DFT results

AlEt3 adsorbed on bare Pt(111) (coverage 0.94 per nm², intact) was studied in r2SCAN+rVV10 (remark: at best metastable, as a reacted form is lower in r2SCAN+rVV10), where its min. d(Al–Pt), adsorbate Al to surface Pt equals 2.59 Å, its largest change in Al-C bond length on adsorption equals 0.039 Å, its largest change in C-H bond length on adsorption equals 0.033 Å and its largest change in carbon-carbon bond length on adsorption equals -0.017 Å.